First-principles data

In2GaNSb2 [P3m1] by MACE-MPA-0 (machine-learned potential) -> bulk modulus 53 GPa
SrCoIn₂ [Cmcm] by PBEsol -> bulk modulus 53 GPa
Li₂BaTe₂ [P3̄m1] by PET-OMat-S+D3(BJ) (machine-learned potential) -> bulk modulus 30 GPa
YZn₂Ge [P4/mmm] by PET-OMAD-S (machine-learned potential) -> bulk modulus 78 GPa
Tl₂SeBr₆ [I4/m] by PBEsol -> bulk modulus 19 GPa
BaMgLi2V2O8 [P-3] by PET-OMAD-S (machine-learned potential) -> bulk modulus 81 GPa
LiAgGa₂Se₄ [I4̄] by N12 -> bulk modulus 45 GPa
ScPt6Zn [P4/mmm] by PET-OMat-S (machine-learned potential) -> bulk modulus 199 GPa
YMn2In [R3m] by MACE-MPA-0 (machine-learned potential) -> bulk modulus 79 GPa
HfZrTiSe6 [P312] by HSE06+D3(BJ) -> bulk modulus 45 GPa
AcSBr [P4/nmm] by PBEsol -> bulk modulus 51 GPa
Ga₅N₂AsSb₂ [Cm] by PET-MAD-S 1.6 (machine-learned potential) -> bulk modulus 78 GPa
TiVMo₆ [P4/mmm] by PBEsol -> bulk modulus 249 GPa
LaAlIn₂O₆ [R3̄] by PBEsol -> bulk modulus 132 GPa
LaTi2Zn4 [I4/mmm] by PET-OMat-S (machine-learned potential) -> bulk modulus 73 GPa
Tl₂HfZrS₄Cl₂ [Pm] by PBEsol -> bulk modulus 30 GPa